Calculated properties

Calculations on NH3* → NH2* + H* on Ru(0001) precovered with 11.8 O/nm² (supercell area of 1.02 nm²) with harmonic transition-state theory on optB88-vdW//rev-vdW-DF2 (remark: the same calculation in rev-vdW-DF2 missed its lab check on clean surfaces' barriers) yield a log10(kf/s⁻¹) at 200 °C of -5.6, a log10(kf/s⁻¹) at 300 °C of -2.3, a log10(kf/s⁻¹) at 400 °C of 0.1 and a log10 of the backward rate constant in site⁻¹ s⁻¹ at 300 °C and unit coverages of 9.6.
Calculations on the reaction MoF* + H* → Mo* + HF* on Mo(111) with harmonic transition-state theory on optB88-vdW//rev-vdW-DF2 (remark: the same calculation in rev-vdW-DF2 missed its lab check on barriers; the saddle is only one stage's, and another may be higher; DFT didn't follow the whole path) yield a log10(kf/s⁻¹) at 200 °C, per site at unit coverages of -8.8, a log10(kf/s⁻¹) at 300 °C, per site at unit coverages of -4.9, a log10(kf/s⁻¹) at 400 °C, per site at unit coverages of -2.1 and a log10 of the backward rate constant in site⁻¹ s⁻¹ at 300 °C and unit coverages of 11.1.
Calculations on the H-transfer step from adsorbed CH2CHCO to the Rh(111) surface, CH2CHCO* → CH2CCO* + H* with harmonic transition-state theory on r²SCAN+rVV10//rev-vdW-DF2 (remark: the same calculation in rev-vdW-DF2 missed its lab check on barriers; the slab's lower magnetic state isn't used) yield a log10(kf/s⁻¹) at 200 °C of 5.8, a log10(kf/s⁻¹) at 300 °C of 7.3, a log10(kf/s⁻¹) at 400 °C of 8.3 and a log10 of the backward rate constant in site⁻¹ s⁻¹ at 300 °C and unit coverages of 7.5.